1. MoI2* + H* → MoI* + HI* on Si-terminated Mo3Si(110): harmonic transition-state theory on optB88-vdW//rev-vdW-DF2 (remark: the same calculation in rev-vdW-DF2 missed its lab check on barriers; probably too high; only an estimate, as no saddle converged) log10 of the forward rate constant in s⁻¹ at 200 °C, per site at unit coverages -2.7, log10 of the forward rate constant in s⁻¹ at 300 °C, per site at unit coverages 0.5, log10 of the forward rate constant in s⁻¹ at 400 °C, per site at unit coverages 2.7, lg(k_rev/s⁻¹) at 300 °C, site-normalised, unit coverages 11.5
2. Pt(cyclo[CCHCHCHCH])(CH3)3 adsorbed on Si-terminated PtSi(011) (axes b < a < c): rev-vdW-DF2 d_min(Pt–Si), adsorbate Pt to surface Si 2.39 Å, d_min(C–Si), adsorbate C to surface Si 1.81 Å, maximum Pt-C bond length within the adsorbate 2.48 Å, maximum C-C bond length within the adsorbate 1.46 Å
3. wurtzite ZnO, Sn-on-Zn substitution (SnZn), charge +1, spin 1/2, about C3v symmetry, nucleus: Zn with 4 O at 1.94 to 2.04 Å, 3.32 Å from the atom with the most spin, mean of 6 alike: HSE06 (remark: probably depends on the cell's size) ⁶⁷Zn quadrupolar coupling constant C_Q 14.4 MHz, η_EFG 0.37, Voronoi spin population of the atom 0.012 electrons, s contribution to the site's PAW-sphere spin magnetisation 0.004 electrons, spin-up minus spin-down p occupation in the atom's PAW sphere 0.001 electrons
4. the gas-phase dissociative electron attachment e⁻ + TaEtCl4 → TaEtCl3⁻ + Cl: r²SCAN-D4//ωB97X-D3(BJ) (remark: not checked against measurements; a ground state's spin is unsure) thermodynamic threshold energy at 0 K 2.70 eV
5. monoclinic Ga2O3, S-on-O substitution (SO), charge state +2, at the O site coordinated by 3 Ga at 1.84–1.94 Å: r²SCAN q_Bader(O) for one atom 2.9 Å from the defect center -1.29 e, O Bader charge averaged over 3 atoms located 3.0 Å from the center of the defect -1.29 e, Ga QTAIM charge (single atom, 3.1 Å from the defect centre, lower-valued of 2 site types there) 1.92 e, q_Bader(Ga) for one atom 3.1 Å from the defect center (higher of 2 distinct values at this distance) 2.00 e, q_Bader(O) for one atom 3.1 Å from the defect center -1.28 e, q_Bader(O) for one atom 3.2 Å from the defect center -1.28 e
6. Mg atom inserted into amorphous Al2SiO5, defect charge +2, energetically preferred site of each cell, arithmetic mean over cells: r²SCAN (remark: a learned potential made the glass) net atomic charge of Mg from Bader analysis 1.79 e, net spin moment 0 Bohr magnetons
7. reaction Ir(acac)(CO)2* → Ir(acac)(CO)* + CO* on Ir(111) precovered with 7.4 Si per nm², 1.61 nm² cell, acac: acetylacetonate: harmonic transition-state theory on optB88-vdW//rev-vdW-DF2 (remark: the same calculation in rev-vdW-DF2 missed its lab check on clean surfaces' barriers; only an estimate, as no saddle converged; may be too fast, as any rise to the separated fragments isn't counted) log10 k_f(200 °C) in s⁻¹ 8.4, log10 k_f(300 °C) in s⁻¹ 9.4, log10 k_f(400 °C) in s⁻¹ 10.0, reactive sticking coefficient at 300 °C (log10) 0.0
8. *Rh(CH2CHCH2)2 + *O → *Rh(CH2CHCH2)(CH2CHCH) + *OH on Rh(211): r²SCAN+rVV10//rev-vdW-DF2 (remark: this method puts whole depositions too far uphill; the slab's lower magnetic state isn't used) reaction energy with each species adsorbed separately -0.45 eV
9. sixth transition state in the aqueous cleavage of the Si-N bond of Si(NH2)3-N(SiH3)2 (a cluster model of silicon nitride) by HF with acetic acid, 3 further explicit waters, etchant at 1 mol/L, its parts already together, associative path; at this point: Si-N breaks: ωB97M-V/SMD//B3LYP-D4 Si-N Wiberg bond order (bond to the leaving group) 0.20, IAO-derived charge of the silicon center 1.79 e, leaving N atom charge (IAO) -1.14 e
10. monoclinic P21/c ZrO2 with 3.12% cation-site Ba doping and 1.56% of O sites vacant for charge compensation, fully relaxed, single Zr31BaO63 SQS: PBEsol (remark: not checked against measurements) energy relative to the polar orthorhombic Pca2_1 phase -37.0 meV per formula unit
11. one Zr atom on free-standing monolayer h-BN with a 21.8° tilt boundary of pentagons and heptagons, with B-B bonds, where it lands from above: r²SCAN+rVV10 (remark: this method missed its lab check) height above the mid-plane of the sheet 2.09 Å
12. gas-phase ion-pair formation e⁻ + YH(vinyl)2 → YH(vinyl)⁺ + C2H3⁻ + e⁻: r²SCAN-D4//ωB97X-D3(BJ) (remark: not checked against measurements) thermodynamic threshold energy at 0 K 8.54 eV
13. InGaZnO4 (amorphous), O vacancy (charge +1; the missing O was bonded to 3 In and 1 Ga; nearest metals In at 2.0 Å, In at 2.1 Å, In at 2.4 Å, Ga at 2.4 Å and Ga at 2.9 Å): HSE06 on r²SCAN geometries (remark: not checked against measurements; a learned potential made the glass; this form is never the stable one in HSE06) square root of the second central moment of the full EPR spectrum due to In, Ga and H hyperfine interactions 474.1 mT, standard deviation σ of the entire In, Ga and H hyperfine pattern in ESR after removing the nucleus with the largest contribution 42.5 mT, spin participation ratio (as a fraction of a cell of about 170 atoms) 0.034
14. gaseous BiMe2, name: dimethylbismuth: B2GP-PLYP-D3(BJ)//ωB97X-D3(BJ) (remark: not checked against measurements) vertical ionization energy 7.16 eV, electron affinity (vertical) 0.74 eV, AEA 0.86 eV, vertical detachment energy (VDE) of the anion 0.83 eV
15. NiSi2, (223) surface, fluorite structure, unreconstructed, terrace ending in a whole Si-Ni-Si layer, vicinal to (111), lowest-energy edge termination in PBEsol at midway chemical potentials, whose least coordinated atom is Si with 5 neighbours, stoichiometric: PBEsol (remark: not checked against measurements) vacuum work function 4.77 eV
16. amorphous Si3N4 with 4.3 NH2 and 4.3 NH per nm², reaction C2H7ClNSi* + H* → C2H8ClNSi at a full inhibitor layer of dichlorodimethylsilane (bound by SiMe2Cl2 + H* → SiC2H6Cl* + HCl; 2.6 per nm²), 1.16 nm² cell: transition-state theory on r²SCAN+rVV10 (remark: this method missed its lab check on layers' densities and losses; its edge-sharing tetrahedra may be unusually reactive; one patch of a glass that a learned potential made; the products lie above the transition state; the slab has a lower form) Arrhenius activation energy in the forward direction at 250 °C 2.30 eV, base-10 logarithm of the forward frequency factor in s⁻¹ at 250 °C 13.1, lg(k_forward/s⁻¹) at 250 °C -9.1